Simulation summary

At the r2SCAN+U level, NiO6Sr2Zr (space group Fm-3m) shows an electron density-of-states effective mass of 4.1 mₑ, a Nc at 300 K of 2.1e+20 per cm³, an energy difference between the first and second conduction bands of 0.00 eV, a hole effective mass mp* of 1.9 mₑ, a hole DOS mass mdh of 5.5 mₑ and a Nv at 300 K of 3.2e+20 per cm³. At the r2SCAN+rVV10 level, Ag2SiTe3 (space group Cmc21) shows a hole mass along the a-axis of 0.40 mₑ, a hole effective mass along [010] of 0.71 mₑ and a hole effective mass along the c axis of 0.79 mₑ. According to r2SCAN+rVV10, K4US5 (space group I4) has an electron density-of-states effective mass of 38 mₑ, a Nc at 300 K of 5.9e+21 per cm³, an energy difference between the first and second conduction bands of 0.14 eV, a hole effective mass mp* of 6.8 mₑ, a hole DOS mass mdh of 5.9 mₑ and a Nv at 300 K of 3.6e+20 per cm³. According to r2SCAN, Pt3RhSi4Y2 (space group P-4m2) has an average volume per atom of 16.9 Å³ per atom. At the r2SCAN level, ordered Hf0.875Zr0.125O2 (space group P-1) shows a K0 of 204 GPa. According to r2SCAN, CaSO3 (space group P21/m) has a hole mass along the a-axis of 1.6 mₑ, an effective mass of holes along c* of 5.9 mₑ and a hole effective mass along [010] of 6.9 mₑ. According to r2SCAN, MoTi3Zn2 (space group P4/mmm) has an enthalpy of formation of -0.22 eV per atom. According to r2SCAN, Ag2La5Ru (space group Pbam) has an interband contribution to ε2 at 0.5 eV of 87, an interband contribution to ε2 at 0.75 eV of 54, an interband contribution to ε2 at 1 eV of 36, an interband contribution to ε2 at 1.25 eV of 30, an interband contribution to ε2 at 1.5 eV of 26 and an interband contribution to ε2 at 2 eV of 18. According to r2SCAN shifted to the HSE06 gap, Ag2S6Sc2Zr (space group P-31m) has a theoretical absorption onset energy minus bandgap of 0.41 eV, a direct optical absorption onset E_onset at 10 μm⁻¹ of 2.23 eV, a direct absorption coefficient at 589 nm of 0.00 per μm and a theoretical maximum power conversion efficiency of a 0.5 μm thick solar cell from direct absorption of 15.3 %. According to r2SCAN, Al4CaNi2Sc (space group Amm2) has an EFG tensor eigenvalue Vzz for Ca of -2.46 ×10²¹ V/m², an EFG asymmetry parameter η at the Ca site of 0.86, a magnitude of CQ(Ca) of 2.43 MHz, a highest Ca NQR frequency of 0.479 MHz, an EFG tensor eigenvalue Vzz for Sc of -3.85 ×10²¹ V/m² and an EFG asymmetry parameter η at the Sc site of 0.72. According to r2SCAN+rVV10, Ba2NCl (space group R-3m) has a K0 of 47 GPa. According to r2SCAN+rVV10 shifted to the HSE06 gap, BiSbSeBr (space group R-3m) has a refractive index in the long-wavelength limit of 3.53, an ε∞ of 12.4, a refractive index at 589 nm of 3.56, a Δn (long-wavelength limit) of 0.192, a Δn(589 nm) of 0.652 and a direct optical absorption onset E_onset at 1 μm⁻¹ of 0.59 eV. According to r2SCAN, Mn2Ir (space group Cmcm) (remark: metallic, and in good metals electrons carry most of the heat) has a Pugh's ratio B/G of 1.55, a speed of sound (longitudinal) of 4.92 km/s, a transverse sound velocity of 2.89 km/s, an average elastic wave velocity vm of 3.21 km/s, a Debye temperature of 398 K and a theoretical minimum κL of 1.0 W/(m·K). At the r2SCAN level, Co4Fe3Ti (space group Pmmm) shows an average imaginary part of the interband relative permittivity (800–2500 nm) of 31. At the r2SCAN+rVV10 level, As2PdSn4 (space group C2/m) shows an enthalpy of formation of -0.14 eV per atom. At the r2SCAN level, AsGeMo (space group C2/m) shows an elastic stiffness C44 of 129 GPa, an elastic stiffness C55 of 105 GPa, an elastic stiffness C66 of 92.3 GPa, an elastic stiffness C15 of 9.2 GPa, an elastic stiffness C25 of 19.6 GPa and an elastic stiffness C35 of -14.1 GPa.